DFT results

crystal & case & theory & remark & molecular E$_{ads}$, negative for exothermic adsorption [eV] \\
\hline
native cobalt oxide, modelled as wurtzite CoO(0001) with 5.7 bridging OH/nm² & tetrakis(dimethylamido)hafnium adsorbed on a full inhibitor layer of butanethiol (bound by BuSH + OH* → C4H9S* + H2O; 5.7 per nm²), 1.40 nm² cell & r2SCAN+rVV10 & not checked against measurements & -0.56 \\
amorphous TiO2 with 4.1 OH per nm² & bis(ethylbenzene)molybdenum adsorbed, 1.46 nm² cell & rev-vdW-DF2//r2SCAN+rVV10 & not checked against measurements; an electron probably moves on adsorption; one patch of a glass that a learned potential made; the adsorbed molecule is an ion & -1.43 \\
W native oxide, modeled as a-WO$_{3}$ with 4.1 OH/nm² & tricarbonyl(trimethylenemethane)ruthenium adsorbed on a full inhibitor layer of trimethoxy(propyl)silane (bound by Si(nPr)(OMe)3 + H* → SiC5H13O2* + CH4O; 2.0 per nm²), less one molecule per cell,, 1.46 nm² cell & rev-vdW-DF2//r2SCAN+rVV10 & not checked against measurements; one patch of a glass that a learned potential made & -0.75 \\
a-HfO$_{2}$ with an OH site density of 6.7 sites/nm² & dimethylbis(methylcyclopentadienyl)hafnium adsorbed on a full inhibitor layer of (dimethylamino)trimethylsilane (bound by SiMe3(NMe2) + H* → SiC3H9* + C2H7N; 2.5 per nm²), less one molecule per cell,, 1.19 nm² cell & optB88-vdW//r2SCAN+rVV10 & not checked against measurements; one patch of a glass that a learned potential made & -1.33 \\
amorphous Si$_{3}$N$_{4}$ surface with 4.3 NH$_{2}$ nm⁻² and 4.3 NH nm⁻² & tricarbonyl(trimethylenemethane)ruthenium adsorbed on a full inhibitor layer of dichlorodimethylsilane (bound by SiMe2Cl2 + H* → SiC2H6Cl* + HCl; 2.6 per nm²), 1.16 nm² cell & optB88-vdW//r2SCAN+rVV10 & not checked against measurements; one patch of a glass that a learned potential made; the slab has a lower form & -0.73 \\
bare W(110) surface & tris(cyclopentadienyl)lanthanum adsorbed, 1.13 nm² cell & optB88-vdW//r2SCAN+rVV10 & not checked against measurements; crowded by its periodic images; the adsorbed molecule has a nearly broken bond & -2.92 \\
a-Al$_{2}$O$_{3}$ with an OH site density of 7.2 sites/nm² & MoCl5 adsorbed on a full inhibitor layer of acetylacetone (enol) (bound by Hacac + OH* → C5H7O2* + H2O; 3.6 per nm²), less one molecule per cell,, 1.11 nm² cell & rev-vdW-DF2//r2SCAN+rVV10 & not checked against measurements; a better pose may have been missed; one patch of a glass that a learned potential made; the adsorbed precursor has a lower state, perhaps behind a barrier; the slab has a lower form & -0.62 \\
hydroxylated ZrO$_{2}$(-111) in the monoclinic phase, with 4.5 bridging OH/nm² & tricarbonyl(trimethylenemethane)ruthenium adsorbed on a full inhibitor layer of acetylacetone (enol) (bound by Hacac + OH* → C5H7O2* + H2O; 3.0 per nm²), less one molecule per cell,, 1.33 nm² cell & r2SCAN+rVV10 & not checked against measurements; the reference layer relaxed to a lower form & -0.60 \\
bare Cu(111) & RuO4 adsorbed on a full inhibitor layer of CF3COOH (bound by CF3COOH → C2O2F3* + ½ H2; 6.1 per nm²), less one molecule per cell,, 1.48 nm² cell & rev-vdW-DF2//r2SCAN+rVV10 & not checked against measurements; the inhibitors move aside, over an unknown barrier & -2.40 \\
Cu$_{2}$O(100) slab with 5.6 bridge-bonded OH per nm² (native Cu oxide model) & tricarbonyl(trimethylenemethane)ruthenium adsorbed on a full inhibitor layer of (dimethylamino)trimethylsilane (bound by SiMe3(NMe2) + H* → SiC3H9* + C2H7N; 2.8 per nm²), 1.43 nm² cell & r2SCAN+rVV10 & not checked against measurements & -0.33 \\
a-SiO$_{2}$ with an OH site density of 4.1 sites/nm² & (ethylcyclopentadienyl)(pyrrolyl)ruthenium adsorbed, 1.45 nm² cell & optB88-vdW//r2SCAN+rVV10 & not checked against measurements; one patch of a glass that a learned potential made; the slab has a lower form & -1.76 \\
bare Ru(0001) surface & tetrakis(tert-butoxo)hafnium adsorbed on a full inhibitor layer of butanethiol (bound by BuSH → C4H9S* + ½ H2; 5.7 per nm²), 1.57 nm² cell & r2SCAN+rVV10 & not checked against measurements & -0.78 \\
clean Ge(100)-p(2×2) with buckled dimers & Ge2H6 adsorbed, 1.28 nm² cell & r2SCAN+rVV10 & - & -0.61 \\
bare TiN(100) & butanoic acid adsorbed, 1.16 nm² cell & RPBE//r2SCAN+rVV10 & not checked against measurements & -0.09 \\
clean TiC(100) & HfCl4 adsorbed on a full inhibitor layer of butanethiol (bound by BuSH → C4H9S* + H*; 2.5 per nm²), 1.21 nm² cell & optB88-vdW//r2SCAN+rVV10 & not checked against measurements & -2.54 \\
bare Mo(110) surface & tricarbonyl(cycloheptatriene)molybdenum adsorbed on a full inhibitor layer of butanethiol (bound by BuSH → C4H9S* + ½ H2; 5.9 per nm²), 1.54 nm² cell & rev-vdW-DF2//r2SCAN+rVV10 & not checked against measurements & -0.41 \\
bare Pt(111) surface & butanal adsorbed, 1.07 nm² cell & rev-vdW-DF2//r2SCAN+rVV10 & this method missed its lab check on desorption; its electronic state is in doubt & -0.64 \\
bare Co(0001) surface & bis(cyclopentadienyl)cobalt adsorbed on a full inhibitor layer of acetylacetone (enol) (bound by Hacac → C5H7O2* + ½ H2; 2.7 per nm²), less one molecule per cell,, 1.47 nm² cell & r2SCAN+rVV10 & not checked against measurements & -1.05 \\